Task: estimate the HSE06 result for Na6HfO5 (I4mm).
Answer: E_form -1.9 eV/atom

Q: What does r2SCAN+rVV10 give for ordered Na0.75Li0.25BeF3 (Ia-3)?
A: The E_form is -3.3 eV/atom.

Task: estimate the r2SCAN result for Cs4PtCN2 (Cm).
Answer: E_form -0.4 eV/atom

Task: estimate the r2SCAN result for Mg2Ni3Ge (R-3m).
Answer: E_form -0.4 eV/atom

Q: What does r2SCAN+rVV10 give for NaCuFe2Se4 (Cm)?
A: The E_form is -0.5 eV/atom.

Q: What does r2SCAN+rVV10 give for calcium hydrosulfide (P-3m1)?
A: The E_form is -1.0 eV/atom.

Q: What does r2SCAN give for ordered HgGe0.5Si0.5O3 (Pmn21)?
A: The E_form is -1.6 eV/atom.

Q: What does r2SCAN give for Sr3YV2O8 (Cm)?
A: The E_form is -3.1 eV/atom.